Simulation summary

Calculations on the initial uptake of tricarbonyl(trimethylenemethane)ruthenium with no inhibitor on Co(0001) (clean) vs. a-SiO2 (4.1 OH nm⁻²) (precursor gas at 10 Pa) with transition-state theory on optB88-vdW//r²SCAN+rVV10 (no better than guessing on published processes) (remark: r2SCAN+rVV10 missed its lab check on sticking probabilities; first steps on ideal surfaces, not a film's selectivity; one patch of a glass that a learned potential made; the limits are for a further step that takes 1 s or no time; the reference surface relaxed to a lower form; the slab has a lower form; this approach missed its lab check on selectivity; uptake on Co(0001) may be too high) yield a lower limit of log10 of the uptake rate on Co(0001) over that on SiO2 (250 °C) of 4.7, a lower limit of log10 of the uptake rate on Co(0001) over that on SiO2 (350 °C) of 4.8, a upper limit of log10 of the uptake rate on Co(0001) over that on SiO2 (250 °C) of 6.9 and a upper limit of log10 of the uptake rate on Co(0001) over that on SiO2 (350 °C) of 8.7.